First-principles data

CaAg2GaGe (space group I4mm); HSE06 hybrid DFT; E_form: -0.29 eV/atom
tetragonal YC2 (space group I4/mmm); RPA@r2SCAN (remark: doubtful: it includes the strain energy of another functional's geometry); E_form: -0.37 eV/atom; vs experiment: formation enthalpy -26 kcal/mol, or -0.376 eV/atom (298.15 K)
SnGe5Si2 (space group P3m1); DFT-LDA (remark: doubtful: it includes the strain energy of another functional's geometry); E_form: 0.06 eV/atom
NiPt5Fe2 (space group I4/mmm); PET-OMat-S (machine-learned potential); E_form: -0.21 eV/atom
NbW2Mo5 (space group I4/mmm); MS-PBEl (remark: doubtful: it includes the strain energy of another functional's geometry); E_form: -0.06 eV/atom
TiIr2In (space group I4/mmm); BLYP; E_form: -0.53 eV/atom
SrYSi (space group P4/nmm); r2SCAN meta-GGA; E_form: -0.50 eV/atom
Hf3SnS8 (space group P2); DFT (PBEsol); E_form: -1.19 eV/atom
AuPb (space group P21/m); HSE06 hybrid DFT (remark: doubtful: it includes the strain energy of another functional's geometry); E_form: -0.07 eV/atom
MoSnS3Se (space group C2/m); r2SCAN meta-GGA; E_form: -0.49 eV/atom
Sn7Si (space group R3m); r2SCAN+SOC; E_form: 0.07 eV/atom
Ta3V2W (space group Cmmm); PET-MAD-S 1.6 (machine-learned potential); E_form: -0.06 eV/atom
KLi2As (space group Pmmn); PBEsol+D3; E_form: -0.65 eV/atom
Ti2Rh4Ni2B (space group I4/mmm); rMS-RPBEl (remark: doubtful: it includes the strain energy of another functional's geometry); E_form: -0.66 eV/atom
TaMoGe2Si2 (space group Amm2); PET-MAD-S 1.6 (machine-learned potential); E_form: -0.20 eV/atom
Hf2Ti2CN3 (space group Pmmm); LAK (remark: doubtful: it includes the strain energy of another functional's geometry); E_form: -1.64 eV/atom
LaCo2Si (space group R-3m); HSE06 hybrid DFT; E_form: -0.17 eV/atom
cubic cesium germanium bromide; r2SCAN meta-GGA; E_form: -1.33 eV/atom
BaSrBeAs2 (space group Cmc2_1); r2SCAN meta-GGA; E_form: -1.08 eV/atom
YZrO2 (space group P4/mmm); r2SCAN meta-GGA; E_form: -2.71 eV/atom
bismuth selenochloride (space group P2_1/m); HSE06+D3(BJ); E_form: -0.71 eV/atom
dihafnium nitride (space group R-3m); DFT (PBEsol); E_form: -1.33 eV/atom
Ta2Ir (space group I4/mcm); DFT (PBEsol); E_form: -0.40 eV/atom
Ge2SiN4 (space group R3m); PET-MAD-S 1.6 (machine-learned potential); E_form: -0.39 eV/atom
TaW2N3 (space group R32); optB88-vdW; E_form: -0.63 eV/atom
calcium trisulfide (space group P-42_1m); BEEF-vdW; E_form: -1.02 eV/atom
ZrAlGe (space group P-62m); r2SCAN meta-GGA; E_form: -0.51 eV/atom
MgZnGe2As4 (space group Pc); DFT (PBEsol); E_form: -0.16 eV/atom
MoCu4 (space group I4/mmm); optB88-vdW (remark: doubtful: it includes the strain energy of another functional's geometry); E_form: 0.10 eV/atom
SrMgZnAl2 (space group I-4m2); HSE06 hybrid DFT (remark: doubtful: it includes the strain energy of another functional's geometry); E_form: -0.16 eV/atom
Au4CuSn3 (space group Pmm2); DFT (PBEsol); E_form: -0.07 eV/atom
ErZnAsO (space group R-3m); SevenNet-0 (machine-learned potential); E_form: -1.83 eV/atom